Simulation summary

pyrite-type GeN2 by optPBE-vdW → calculated largest energy gap near the Fermi level 2.570 eV, calculated energy of the lowest unoccupied state relative to the highest occupied state 2.570 eV
In3AlN3As (space group Pm), neutral antisite indium on the aluminum sublattice (In_Al), 32-site supercell by DFT-PBEsol → near-Fermi-level density of states (DOS, window half-width ≈ 0.4 eV) 0.153 states/eV per atom
BaPtGaPbGe (space group Aem2) by DFT-HSE06 → calculated VBM–CBM gap 0.00 eV
Sn3Ge3Si2 (space group Pm), substitutional arsenic on the tin site (As_Sn) (next to 2 Ge, 1 Si and 1 Sn), 1 out of 12 by DFT-PBEsol → substitution energy E_sub 0.08 eV